Compound, Symmetry, Functional, Average distance d_avg from W to the 8 nearest atoms [angstrom]
Nb2Mo5W, Immm, DFT (r2SCAN), 2.762